Simulation summary

Ta$_{3}$Ir$_{2}$PdGaIn$_{2}$ (Amm2, #38) | PET-OMAD-S (machine-learned potential) | incompressibility 198 GPa
BaGdO2 (C2/m) | DFT-PBEsol | average DOS within approximately ±0.4 eV of the Fermi level 0.464 states/eV per atom | spin polarization near the Fermi level -44.28 % | maximum local spin moment 6.732 μ_B
Ga$_{2}$AsSb (Pmn2$_{1}$, #31) | DFT (r2SCAN) | average volume per atom 26 A^3/atom
ZnCrAlS$_{4}$ (Imma, #74) | TASK | maximum local spin moment 3.015 μ_B
Sr$_{2}$PbGe$_{2}$ (Cmmm, #65), neutral O interstitial (O$_{\mathrm{i}}$), periodic cell with 30 atoms | DFT-PBEsol | average DOS within approximately ±0.4 eV of the Fermi level 0.392 states/eV per atom
MnZrS$_{3}$ (P2$_{1}$/m, #11) | HSE03 | net spin moment 1.0 μB/atom
c-BN, substitutional Mn impurity at the B site (Mn$_{\mathrm{B}}$), 1 out of 27 | PBEsol+SOC | net spin magnetisation per cell 3.998 μ_B | max. abs. orbital moment on a single atom 0.005 μ_B
SrSn2As2 (R-3m), Au substituting for Sn, 1 in 14 | DFT (r2SCAN) | cell parameter a 4.222 Å | lattice parameter c 27.12 Å | mean distance between the dopant and its 3 nearest neighbours 2.555 Å | relative change in volume per atom -0.395 %
Zn$_{2}$WMoN$_{4}$ (P$\bar{6}$m2, #187), (11$\bar{2}$0) facet, slab thickness = 7.2 Å | HISS (remark: doubtful: the run may have ended in a false, metastable or unconverged electronic or spin state) | workfunction 4.0 eV
AlGaPAs (I$\bar{4}$m2, #119) | DFT-PBEsol | incompressibility 93 GPa
B20 RuGe (P2$_{1}$3, #198), substitutional Cr impurity at the Ru site (Cr$_{\mathrm{Ru}}$), 1 out of 16 | DFT (r2SCAN) | cell parameter a 4.855 Å | mean distance between the dopant and its 13 nearest neighbours 2.768 Å | relative change in volume per atom 0.035 %
SnGe5 (P21/m), (010) surface, 8.2 Å film, hydrogen-capped | PET-OMAD-S (machine-learned potential) | excess energy per unit surface area vs. the bulk and free H$_{2}$ molecules 0.333 J m-2
SnZnGe$_{2}$O$_{6}$ (C2/c, #15), (001) facet, slab thickness = 10.6 Å | HISS | calculated direct gap E$_{g}$,dir 3.944 eV
PbS (P2$_{1}$/m, #11), substitutional Sn impurity at the Pb site (Sn$_{\mathrm{Pb}}$) (6-fold site), 1 out of 16 | SevenNet-0 (machine-learned potential) | substitution energy 0.1 eV
Sc$_{2}$PdSi$_{2}$ (P4/mbm, #127), (100) facet, slab thickness = 9.5 Å | DFT-PBEsol | average DOS within approximately ±0.2 eV of the Fermi level 0.675 states/eV per atom
CaCo$_{2}$SiGe (I4mm, #107), neutral vacant Ca site (Va$_{\mathrm{Ca}}$), periodic cell with 25 atoms | DFT-PBEsol | average DOS within approximately ±0.4 eV of the Fermi level 0.540 states/eV per atom
(100)-oriented CeCo2Ge2 surface (No. 139), 4.0 Å film | rMS-RPBEl | maximum local spin moment 0.001 μ_B
Mg$_{2}$LaPt$_{2}$ (P4/mmm, #123), neutral La-on-Mg antisite (La$_{\mathrm{Mg}}$), periodic cell with 30 atoms | DFT-PBEsol | average DOS within approximately ±0.4 eV of the Fermi level 0.592 states/eV per atom
PVS$_{4}$ (C2/m, #12), sheet, 2-layer slab | r2SCAN+D3(BJ) (remark: doubtful) | workfunction 5.7 eV
NiCO$_{5}$ (P1, #1), sheet, 2-layer slab | DFT (r2SCAN) (remark: doubtful: the run may have ended in a false, metastable or unconverged electronic or spin state) | net spin moment 0.1 μB/atom
Ni$_{2}$Mo$_{3}$O$_{8}$ (P6$_{3}$mc, #186), substitutional Au impurity at the Ni site (Au$_{\mathrm{Ni}}$) (6-fold site), 1 out of 4 | r2SCAN+rVV10 (remark: doubtful: the moment doesn't fit the electron count, so bands are partly filled on this k-mesh) | net spin magnetisation per cell 6.36 μ_B | maximum local spin moment 1.655 μ_B
cubic antiperovskite K$_{3}$OBr | hybrid DFT (HSE06) | calculated largest gap near E$_{F}$ 2.120 eV | calculated occupied-unoccupied gap 2.120 eV
BiSb$_{3}$Te$_{6}$ (C2, #5) | TM | average DOS within approximately ±0.4 eV of the Fermi level 0.585 states/eV per atom
HfZr$_{4}$MoN$_{6}$ (P3m1, #156), substitutional Pb impurity at the Zr site (Pb$_{\mathrm{Zr}}$) (site 1 of 4), 1 out of 16 | PBEsol+DMFT | long-time d-shell moment in the paramagnet (maximum over sites) 0.195 μ_B | largest instantaneous d-shell magnetic moment 1.701 μ_B